Task: estimate the r²SCAN+rVV10 result for polar orthorhombic (Pca21) HfO2 with Sc on 12.5% of the cation sites and F on 6.25% of the anion sites (stress-free, one quasi-random Hf28Sc4O60F4 cell) (remark: not checked against measurements).
Answer: K_VRH 218 GPa and Hill-averaged shear modulus 114 GPa

Task: estimate the LDA result for Pca21-phase ZrO2 with silicon on 6.25% of its cation sites and charge-uncompensated vacancies on 1.56% of its O sites (fully relaxed Zr30Si2O63 supercell, one special quasi-random structure) (remark: not checked against measurements).
Answer: K_VRH 204 GPa and Hill-averaged shear modulus 89 GPa

Q: What does r²SCAN+rVV10 give for tetragonal (P42/nmc) Hf0.5Zr0.5O2 with uncompensated vacancies on 6.25% of the O sites (stress-free, one quasi-random Hf16Zr16O60 cell) (remark: not checked against measurements)?
A: The K_VRH is 188 GPa and the Hill-averaged shear modulus is 63 GPa.

Q: What does r²SCAN+rVV10 give for monoclinic (P21/c) ZrO2 with Ge on 9.38% of the cation sites (stress-free, one quasi-random Zr29Ge3O64 cell) (remark: not checked against measurements; the monoclinic phase is strongly distorted)?
A: The K_VRH is 198 GPa and the Hill-averaged shear modulus is 84 GPa.